Zr5S4 (No. 87)
functional: r²SCAN
unscreened Drude ħω_p: 2.39 eV
minimum Drude plasma frequency over polarization directions: 2.32 eV
lowest-energy plasmon: 19.66 eV
−ε_1/ε_2 at 633 nm: 0.10
absorptance averaged over the solar spectrum in the opaque limit: 48 %
visible light transmission (VLT) through a 10 nm film: 35 %

Os2OBr8 (No. 12)
functional: HSE06
theoretical minimum vertical gap between the valence and conduction bands: 1.19 eV